- CuAcOTe in P4/nmm, +2% equibiaxial strain in (001): DFT (r2SCAN) elastic strain energy 6.285 meV/atom, mean in-plane stress (negative in compression) 2.261 GPa
- chalcopyrite AlCuSe$_2$, +2.25% axial strain in the [110] direction: DFT-LDA elastic strain energy 2.741 meV/atom, uniaxial normal stress (compression negative) 1.877 GPa
- rhombohedral Sb$_2$Te$_3$ in R-3m, -0.8% axial strain in the [1-100] direction: optB88-vdW elastic strain energy 0.328 meV/atom, uniaxial normal stress (compression negative) -0.389 GPa
- Ni$_2$ZrSi$_2$ in I4/mmm, +1.2% equibiaxial strain in (001): SevenNet-l3i5 (machine-learned potential) elastic strain energy 2.333 meV/atom, mean in-plane stress (negative in compression) 2.204 GPa
- Al, -3.6% axial strain in the [111] direction: DFT (PBEsol) (remark: doubtful: the k-mesh, or the interpolation on it, may be too coarse) elastic strain energy 10.20 meV/atom, uniaxial normal stress (compression negative) -5.924 GPa
- GaZn$_2$Sc$_3$ in P-3m1, -0.8% equibiaxial strain in (0001): PET-OMat-S (machine-learned potential) elastic strain energy 1.464 meV/atom, mean in-plane stress (negative in compression) -1.579 GPa
- Sc2InAlN4 in R-3m, +2% uniaxial strain along [0001]: DFT-LDA elastic strain energy 5.042 meV/atom, uniaxial normal stress (compression negative) 7.962 GPa
- ordered Sc$_{0.25}$Al$_{0.75}$N in P3m1, -0.5% equibiaxial strain in (0001): DFT-LDA elastic strain energy 0.656 meV/atom, mean in-plane stress (negative in compression) -1.815 GPa
- ordered W$_{0.75}$Mo$_{0.25}$S$_{0.75}$Se$_{1.25}$ in P3m1, +2% equibiaxial strain in (0001): GFN1-xTB (tight binding) (remark: doubtful: it relaxed to a cell whose proportions differ from the given one's by over 8%) elastic strain energy 8.850 meV/atom, mean in-plane stress (negative in compression) 3.755 GPa
- ordered Cd$_{0.5}$Hg$_{0.5}$S$_{0.5}$Te$_{0.5}$ in Pmm2, +1.6% equibiaxial strain in (001): PET-MAD-S 1.6 (machine-learned potential) elastic strain energy 1.794 meV/atom, mean in-plane stress (negative in compression) 0.563 GPa
- BN in F-43m, +2.4% equibiaxial strain in (110): GFN1-xTB (tight binding) elastic strain energy 20.24 meV/atom, mean in-plane stress (negative in compression) 21.99 GPa
- AlNaAsH in P6$_3$mc, under uniaxial strain of +2% in the [11-20] direction, other dimensions fixed: DFT (r2SCAN) elastic strain energy 2.393 meV/atom, uniaxial normal stress (compression negative) 2.024 GPa
- PdCoNb$_4$Ti$_6$ in I4/mmm, +1.5% equibiaxial strain in (110), other strain components zero: MACE-MPA-0 (machine-learned potential) elastic strain energy 6.240 meV/atom, mean in-plane stress (negative in compression) 3.897 GPa
- Zn$_3$CaSeTe$_3$ in R3m, -0.8% equibiaxial strain in (0001): DFT-LDA elastic strain energy 1.051 meV/atom, mean in-plane stress (negative in compression) -0.738 GPa
- 4H-SiC in P6$_3$mc, +3% [0001]/[1-100] shear strain: DFT (PBEsol) elastic strain energy 4.560 meV/atom, shear stress component 4.658 GPa
- Mg$_2$Ge$_2$PBi$_3$ in C2, +2.25% [001]/[010] shear strain: r²SCAN+rVV10 elastic strain energy 0.770 meV/atom, shear stress component 0.394 GPa